Computed values

We ran binary-encounter-Bethe (BEB) theory on Hartree-Fock orbitals with an ωB97M-V threshold on gaseous TeH(OMe) (name: hydrido(methoxo)tellurium) (remark: not checked against measurements) and found that its maximum total electron ionization cross section σ_max is 9.45 Å² and its energy of the electron-impact ionisation cross-section maximum is 68 eV.

When gaseous SiF(NH2) (name: amidofluorosilicon) is calculated with binary-encounter-Bethe (BEB) theory on Hartree-Fock orbitals with an ωB97M-V threshold (remark: not checked against measurements), the maximum total electron ionization cross section σ_max is 6.28 Å² and the energy of the electron-impact ionisation cross-section maximum is 80 eV.